First-principles data

When Fe3C (Pnma) is measured, the saturation moment per atom is 1.2 μB (cementite, 291 K, average per Fe atom at 18 C). According to WC, orthorhombic Fe₃C (triiron carbide) (space group Pnma, no. 62) has a magnetization M of 1.22 μ_B/atom.
At the mBJ level, tetragonal ZrAl₂PbO₆ (space group I-42m, no. 121) shows a theoretical energy band gap of 2.48 eV.
According to PBE+U, orthorhombic Fe₂Lu₂O₅ (space group Pbam, no. 55) has a lattice constant a of 5.988 angstrom, a unit cell dimension b of 8.981 angstrom and a unit-cell parameter c of 3.958 angstrom.
At the SevenNet-0+D3(BJ) (machine-learned potential) level, γ-gallium monoselenide shows a frequency of the lowest Γ-point optical mode (negative values denote imaginary frequencies) of 40.28 cm^-1.